Calculated properties

Crystal & Symmetry & Theory & Mean Bader basin volume (Ca) [Å³] & Mean Bader basin volume (Zn) [Å³] & Mean Bader basin volume (In) [Å³] \\
\hline
Ca-Zn-In compound Ca2Zn2In & Immm & DFT (r2SCAN) & 15.9 & 26.6 & 35.9 \\